DFT results

B20 CoSi (P213), Au substituting for Co, 1 in 16
functional: LAK
theoretical energy gap between occupied and unoccupied states: 0.000 eV

graphite (carbon) (#194), neutral vacancy (site 2 of 2), cell size N_atoms = 36
functional: RPBE
remark: doubtful: the moment doesn't fit the electron count, so bands are partly filled on this k-mesh
theoretical energy gap between occupied and unoccupied states: 0.000 eV

ordered Ge0.375Si0.625 (#8), neutral vacancy on the Si sublattice (site 4 of 5), cell size N_atoms = 32
functional: GFN1-xTB (tight binding)
theoretical energy gap between occupied and unoccupied states: 0.000 eV

Ge3C (#8), Al dopant on a Ge site (site 7 of 9), 3.7% Al-doped
functional: GFN1-xTB (tight binding)
theoretical energy gap between occupied and unoccupied states: 0.000 eV

wurtzite SiGe (P63mc), Bi substituting for Ge, 1 in 24
functional: LDA
theoretical energy gap between occupied and unoccupied states: 0.000 eV

ordered Sn0.125Si0.375Ge0.5 (#1), C dopant on a Ge site (site 1 of 4), 1 in every 16 substituted
functional: vdW-DF-cx
theoretical energy gap between occupied and unoccupied states: 0.016 eV

Ge2As2Te5 (#164), Bi dopant on a Te site (next to 6 Ge), 20% Bi-doped
functional: optB88-vdW
theoretical energy gap between occupied and unoccupied states: 0.000 eV

ordered In0.75Ga0.25P0.75Sb0.25 (#25)
functional: LDA
theoretical energy gap between occupied and unoccupied states: 0.000 eV

B2Te5 (I4/m), Zn substituting for B, 25% Zn
functional: PBE
theoretical energy gap between occupied and unoccupied states: 0.000 eV

SnSi2Ge3 (#156), Al dopant on a Sn site (site 1 of 2), 1 in every 8 substituted
functional: PBEsol0
theoretical energy gap between occupied and unoccupied states: 0.000 eV

In5Ga2N7 (#160), Ge dopant on an In site (site 5 of 5), 6.67% Ge-doped
functional: PBEsol
theoretical energy gap between occupied and unoccupied states: 0.000 eV

ordered Ge0.25Si0.75 (#156), neutral vacancy on the Ge sublattice (site 4 of 4), cell size N_atoms = 48
functional: PBEsol
remark: doubtful: the moment doesn't fit the electron count, so bands are partly filled on this k-mesh
theoretical energy gap between occupied and unoccupied states: 0.000 eV

GeSi11 (#156), neutral Ge self-interstitial, cell size N_atoms = 36
functional: PBE
theoretical energy gap between occupied and unoccupied states: 0.000 eV

2H delafossite copper indium oxide, neutral vacancy on the In sublattice, cell size N_atoms = 32
functional: PBE0
theoretical energy gap between occupied and unoccupied states: 0.000 eV
M_tot per cell: 3 Bohr magnetons
maximum local spin moment: 0.309 Bohr magnetons

BaCu2Se2 (#139), As dopant on a Se site, 1 in every 10 substituted
functional: PBE+D3(BJ)
theoretical energy gap between occupied and unoccupied states: 0.000 eV

ordered Sn0.25Si0.75 (#156)
functional: PBE
theoretical energy gap between occupied and unoccupied states: 0.112 eV

In3P2As (#156), Ge dopant on a P site (site 1 of 2), 12.5% Ge-doped
functional: PBEsol
theoretical energy gap between occupied and unoccupied states: 0.000 eV

GaAlSb2 (R3m)
functional: vdW-DF-C09
theoretical energy gap between occupied and unoccupied states: 0.180 eV

CdAs2 (cadmium diarsenide) (#98), neutral As self-interstitial, cell size N_atoms = 24
functional: PBEsol
theoretical energy gap between occupied and unoccupied states: 0.000 eV

YSc2Al3N6 (#8), neutral vacancy on the N sublattice (site 1 of 6), cell size N_atoms = 24
functional: HSE06
theoretical energy gap between occupied and unoccupied states: 0.000 eV

ordered In0.625Ga0.25Al0.125Sb (#38), neutral antisite Ga on the Sb sublattice (next to 2 Ga and 2 In), cell size N_atoms = 32
functional: PBEsol+D3(BJ)
theoretical energy gap between occupied and unoccupied states: 0.000 eV

ordered AlTe0.25Se0.5S0.25 (#156), Bi dopant on a Se site (site 2 of 2), 1 in every 8 substituted
functional: SCAN
theoretical energy gap between occupied and unoccupied states: 0.000 eV

Si3C2Ge (C2), neutral C vacancy (site 2 of 3), 36-atom cell
functional: LDA
theoretical energy gap between occupied and unoccupied states: 0.062 eV

Ge3Si (P3m1)
functional: LDA
theoretical energy gap between occupied and unoccupied states: 0.101 eV

PbSnSe2 (#1), neutral antisite Se on the Pb sublattice (site 3 of 3), cell size N_atoms = 24
functional: HSE06
remark: doubtful: the step to a band edge, which was taken from another method's bands, may not hold here
theoretical energy gap between occupied and unoccupied states: 0.000 eV

ordered Sn0.25Si0.25Ge0.5 (#6), Ga dopant on a Si site (site 1 of 3), 1 in every 6 substituted
functional: PBE
theoretical energy gap between occupied and unoccupied states: 0.000 eV

ordered W0.5Mo0.5STe (#156), In dopant on a W site, 1 in every 4 substituted
functional: PBE
theoretical energy gap between occupied and unoccupied states: 0.000 eV

ordered WS0.5Se1.5 (#31), neutral antisite S on the W sublattice (next to 6 Se), cell size N_atoms = 24
functional: PBE+D3(BJ)
theoretical energy gap between occupied and unoccupied states: 0.000 eV

Cs2MnNiI6 (P-3m1), neutral I vacancy, 30-atom cell
functional: B3LYP
theoretical energy gap between occupied and unoccupied states: 0.620 eV
M_tot per cell: 10 Bohr magnetons
maximum local spin moment: 4.463 Bohr magnetons

In2AlN3 (#156), Ge dopant on an Al site (site 2 of 2), 1 in every 6 substituted
functional: PBE
theoretical energy gap between occupied and unoccupied states: 0.000 eV

ordered Ga0.5Al0.5As0.25Sb0.75 (#160), neutral vacancy on the Sb sublattice (site 3 of 3), cell size N_atoms = 32
functional: r²SCAN
theoretical energy gap between occupied and unoccupied states: 0.000 eV

ordered SnS1.5Te0.5 (#166), neutral interstitial H atom, cell size N_atoms = 24
functional: PBE+D3(BJ)
theoretical energy gap between occupied and unoccupied states: 0.000 eV